Ruddlesden-Popper Sr2TiO4 (space group I4/mmm), biaxially strained by -1% in the (110) plane | PW91 (remark: doubtful) | hole mass (harmonic mean over directions) 1.465 m_e
BaSrTi2O6 (space group Pm), +2.25% uniaxial strain along [010] | DFT (PBE) (remark: doubtful: the cells may differ in a second way, such as a distortion that only some of them made, so their differences needn't come from the stated change) | hole mass (harmonic mean over directions) 1.173 m_e
rock-salt CsF, pressurized to 3 GPa | DFT-LDA | hole mass (harmonic mean over directions) 1.522 m_e
Hf2S3Te (space group Ima2) | r2SCAN meta-GGA (remark: doubtful: the gap is so narrow that the bands may be inverted) | hole mass (harmonic mean over directions) 0.359 m_e
K5CuS3 (space group P-62m) | r2SCAN meta-GGA (remark: doubtful) | hole mass (harmonic mean over directions) 5.313 m_e
smithsonite (ZnCO3) (space group R-3c), +1.5% biaxial strain in the (0001) plane, other dimensions held | WC | hole mass (harmonic mean over directions) 1.727 m_e | energy relative to the unstrained cell 5.161 meV/atom | mean in-plane stress, positive in tension 5.651 GPa
WGePbO6 (space group P2), at 0.5 GPa | DFT (PBE) | hole mass (harmonic mean over directions) 2.778 m_e
Hf2GeSiO8 (space group Pm) | PW91 | hole mass (harmonic mean over directions) 1.789 m_e
SrCaSn2O6 (space group Imm2) | PBE+U (remark: doubtful) | hole mass (harmonic mean over directions) 2.132 m_e
Sc2SeTe2, 2D slab, in-plane uniaxial ε = +1.2%, ⊥ shortest lattice translation | GLLB-SC | hole mass (harmonic mean over directions) 0.233 m_e
Cs2Ba2Cl5Br (space group Cmmm) | DFT-LDA (remark: doubtful) | hole mass (harmonic mean over directions) 2.485 m_e
ScYAl2O6 (space group R32) | DFT (PBE) | hole mass (harmonic mean over directions) 0.949 m_e
W3MoO12 (space group P4), ε_biax = -3% in the (001) plane, all other strains zero | PW91+U (remark: doubtful) | hole mass (harmonic mean over directions) 1.368 m_e
BeCd2HgS4 (space group Pm) | SCAN | hole mass (harmonic mean over directions) 0.374 m_e
MgCd5S3Se3 (space group P3m1) | PBE+D4 | hole mass (harmonic mean over directions) 0.319 m_e
TiGe2O6 (space group C222) | DFT (PBE) (remark: doubtful) | hole mass (harmonic mean over directions) 3.572 m_e